Computed values

## Gd3AlO (Pm-3m), (221) surface
r2SCAN results
surface energy: 1.22 J/m^2

## La4SnBi2 (I-42d), (213) surface
PBEsol results
surface energy: 0.92 J/m^2

## Ga₂SiO₅ (Pnnm), (110)-oriented surface
r2SCAN results
surface energy: 0.67 J/m^2

## ZrNiIr (Imma), (211) surface, no spin
r2SCAN results
surface energy: 2.23 J/m^2

## AlTi₂O₅ (Cmc2₁), (023)-oriented surface
r2SCAN results
surface energy: 0.92 J/m^2

## Y₂TeO₆ (P2₁2₁2₁), (010)-oriented surface
r2SCAN results
surface energy: 1.32 J/m^2

## SrCdBiH (P4/nmm), (113) surface
r²SCAN+rVV10 results
surface energy: 0.68 J/m^2

## Dy₂CdTe₄ (Fd3̄m), (100)-oriented surface
r²SCAN+rVV10 results
remark: may be polar
surface energy: 0.60 J/m^2

## TaRu2 (I4/mmm), (102) surface
r²SCAN+rVV10 results
surface energy: 3.11 J/m^2

## Sc₂PdAl (P4/mmm), (110)-oriented surface
r2SCAN results
surface energy: 1.42 J/m^2

## α-bismuth telluride, (0001)-oriented surface
r2SCAN results
surface energy: 0.04 J/m^2

## Ba₅Ga₂Bi (I4/mcm), (103)-oriented surface
r2SCAN results
surface energy: 0.46 J/m^2

## NaInP₂Se₆ (Fdd2), (100)-oriented surface
r2SCAN results
surface energy: 0.20 J/m^2

## NdHf₂N₃ (P3̄m1), (101̄1)-oriented surface
r2SCAN results
surface energy: 1.84 J/m^2

## Mn6FeCo (P4/mmm), (001) surface
r2SCAN results
surface energy: 1.91 J/m^2

## Sr2Nb5O9 (P4/mmm), (001) surface
r2SCAN results
surface energy: 1.16 J/m^2